Simulation summary

Task: estimate the HSE06 with spin–orbit coupling result for electrons in La6Ge3S14 (P3, No. 143).
Answer: maximum power factor per unit relaxation time (PF/τ) at 300 K 6.3 ×10¹⁰ W/(m K² s), maximum power factor per unit relaxation time (PF/τ) at 600 K 12 ×10¹⁰ W/(m K² s) and maximum power factor per unit relaxation time (PF/τ) at 900 K 15 ×10¹⁰ W/(m K² s)

Task: estimate the r2SCAN with spin–orbit coupling result for holes in Mg6Bi2AsN (Fm-3m) (remark: The undoped crystal's own electrons and holes change the coefficient by 10 μV/K or more up to 10¹⁸ per cm³ at 600 K and up to 10¹⁹ at 900 K, and the second set's often at heavier doping and lower temperature too. Those values, of which some even have their sign reversed, hang on the gap, and on giving electrons and holes the same relaxation time. r2SCAN usually makes a gap too narrow. HSE06 gives these bands a gap of 0.39 eV).
Answer: highest power factor normalised by the relaxation time at 300 K with a Seebeck coefficient of magnitude no less than 100 microvolts per K 4.5 ×10¹⁰ W/(m K² s) and highest power factor normalised by the relaxation time at 600 K with a Seebeck coefficient of magnitude no less than 100 microvolts per K 23 ×10¹⁰ W/(m K² s)

Q: What does HSE06 with spin–orbit coupling give for electrons in CaBiO3 (P21/c)?
A: The maximum power factor per unit relaxation time (PF/τ) at 300 K is 7.6 ×10¹⁰ W/(m K² s), the maximum power factor per unit relaxation time (PF/τ) at 600 K is 25 ×10¹⁰ W/(m K² s) and the maximum power factor per unit relaxation time (PF/τ) at 900 K is 45 ×10¹⁰ W/(m K² s).

Q: What does HSE06 with spin–orbit coupling give for electrons in MgZn7O8 (P3m1, No. 156)?
A: The maximum power factor per unit relaxation time (PF/τ) at 300 K is 2.1 ×10¹⁰ W/(m K² s), the maximum power factor per unit relaxation time (PF/τ) at 600 K is 5.9 ×10¹⁰ W/(m K² s) and the maximum power factor per unit relaxation time (PF/τ) at 900 K is 11 ×10¹⁰ W/(m K² s).

Task: estimate the HSE06 with spin–orbit coupling result for holes in dilithium naphthalenedicarboxylate (P21/c, No. 14).
Answer: maximum power factor per unit relaxation time (PF/τ) at 300 K 12 ×10¹⁰ W/(m K² s), maximum power factor per unit relaxation time (PF/τ) at 600 K 16 ×10¹⁰ W/(m K² s) and maximum power factor per unit relaxation time (PF/τ) at 900 K 17 ×10¹⁰ W/(m K² s)

Task: estimate the r2SCAN with spin–orbit coupling result for holes in Cu3VSeS3 (R3m, No. 160) (remark: The undoped crystal's own electrons and holes change the coefficient by 10 μV/K or more up to 10¹⁸ per cm³ at 900 K, and the second set's often at heavier doping and lower temperature too. Those values hang on the gap, and on giving electrons and holes the same relaxation time. r2SCAN usually makes a gap too narrow. HSE06 gives these bands a gap of 1.88 eV).
Answer: maximum power factor per unit relaxation time (PF/τ) at 300 K 15 ×10¹⁰ W/(m K² s), maximum power factor per unit relaxation time (PF/τ) at 600 K 40 ×10¹⁰ W/(m K² s) and maximum power factor per unit relaxation time (PF/τ) at 900 K 58 ×10¹⁰ W/(m K² s)

Q: What does hybrid DFT (HSE06) give for electrons in rhombohedral holmium oxide fluoride?
A: The maximum power factor per unit relaxation time (PF/τ) at 300 K is 19 ×10¹⁰ W/(m K² s), the maximum power factor per unit relaxation time (PF/τ) at 600 K is 36 ×10¹⁰ W/(m K² s) and the maximum power factor per unit relaxation time (PF/τ) at 900 K is 50 ×10¹⁰ W/(m K² s).

Q: What does r2SCAN with spin–orbit coupling give for electrons in HfZrO4 (I41md)?
A: The maximum power factor per unit relaxation time (PF/τ) at 300 K is 46 ×10¹⁰ W/(m K² s), the maximum power factor per unit relaxation time (PF/τ) at 600 K is 88 ×10¹⁰ W/(m K² s) and the maximum power factor per unit relaxation time (PF/τ) at 900 K is 110 ×10¹⁰ W/(m K² s).

Q: What does r2SCAN with spin–orbit coupling give for electrons in defect chalcopyrite ZnGa2S4 (I-4)?
A: The maximum power factor per unit relaxation time (PF/τ) at 300 K is 3.2 ×10¹⁰ W/(m K² s), the maximum power factor per unit relaxation time (PF/τ) at 600 K is 12 ×10¹⁰ W/(m K² s) and the maximum power factor per unit relaxation time (PF/τ) at 900 K is 27 ×10¹⁰ W/(m K² s).

Q: What does r2SCAN with spin–orbit coupling give for holes in C9H9Br2CuN2 (C2/m, No. 12) (remark: The undoped crystal's own electrons and holes change the coefficient by 10 μV/K or more up to 10¹⁹ per cm³ at 300 K, up to 10²¹ at 600 K and up to 10²¹ at 900 K, and the second set's often at heavier doping and lower temperature too. Those values, of which some even have their sign reversed, hang on the gap, and on giving electrons and holes the same relaxation time. r2SCAN usually makes a gap too narrow. HSE06 gives these bands a gap of 1.19 eV; The holes are so heavy that they may hop rather than move in bands, which the calculation assumes)?
A: The maximum power factor per unit relaxation time (PF/τ) at 300 K is 5.5 ×10¹⁰ W/(m K² s), the maximum power factor per unit relaxation time (PF/τ) at 600 K is 4.5 ×10¹⁰ W/(m K² s) and the maximum power factor per unit relaxation time (PF/τ) at 900 K is 1.5 ×10¹⁰ W/(m K² s).

Task: estimate the r2SCAN with spin–orbit coupling result for holes in rock-salt neodymium(III) nitride (remark: The undoped crystal's own electrons and holes change the coefficient by 10 μV/K or more up to 10¹⁹ per cm³ at 300 K, up to 10²⁰ at 600 K and up to 10²⁰ at 900 K, and the second set's often at heavier doping and lower temperature too. Those values, of which some even have their sign reversed, hang on the gap, and on giving electrons and holes the same relaxation time. r2SCAN usually makes a gap too narrow. In the DFT code and without spin-orbit coupling, HSE06 gives these bands a gap of 0.58 eV).
Answer: highest power factor normalised by the relaxation time at 300 K with a Seebeck coefficient of magnitude no less than 100 microvolts per K 27 ×10¹⁰ W/(m K² s)

Task: estimate the r2SCAN with spin–orbit coupling result for electrons in Mg4TeSe3 (R3m, No. 160).
Answer: maximum power factor per unit relaxation time (PF/τ) at 300 K 1.9 ×10¹⁰ W/(m K² s), maximum power factor per unit relaxation time (PF/τ) at 600 K 7.0 ×10¹⁰ W/(m K² s) and maximum power factor per unit relaxation time (PF/τ) at 900 K 18 ×10¹⁰ W/(m K² s)

Task: estimate the r2SCAN with spin–orbit coupling result for electrons in wurtzite boron monoarsenide.
Answer: maximum power factor per unit relaxation time (PF/τ) at 300 K 33 ×10¹⁰ W/(m K² s), maximum power factor per unit relaxation time (PF/τ) at 600 K 100 ×10¹⁰ W/(m K² s) and maximum power factor per unit relaxation time (PF/τ) at 900 K 190 ×10¹⁰ W/(m K² s)

Task: estimate the hybrid DFT (HSE06) result for holes in Y2Mo3O12 (Pba2) (remark: The holes are so heavy that they may hop rather than move in bands, which the calculation assumes).
Answer: maximum power factor per unit relaxation time (PF/τ) at 300 K 2.0 ×10¹⁰ W/(m K² s), maximum power factor per unit relaxation time (PF/τ) at 600 K 2.9 ×10¹⁰ W/(m K² s) and maximum power factor per unit relaxation time (PF/τ) at 900 K 3.2 ×10¹⁰ W/(m K² s)

Q: What does r2SCAN with spin–orbit coupling give for holes in monoclinic lanthanum monosilicate?
A: The maximum power factor per unit relaxation time (PF/τ) at 300 K is 4.6 ×10¹⁰ W/(m K² s), the maximum power factor per unit relaxation time (PF/τ) at 600 K is 6.7 ×10¹⁰ W/(m K² s) and the maximum power factor per unit relaxation time (PF/τ) at 900 K is 7.5 ×10¹⁰ W/(m K² s).

Q: What does HSE06 with spin–orbit coupling give for electrons in orthorhombic calcium hafnium oxide?
A: The maximum power factor per unit relaxation time (PF/τ) at 300 K is 8.8 ×10¹⁰ W/(m K² s), the maximum power factor per unit relaxation time (PF/τ) at 600 K is 32 ×10¹⁰ W/(m K² s) and the maximum power factor per unit relaxation time (PF/τ) at 900 K is 56 ×10¹⁰ W/(m K² s).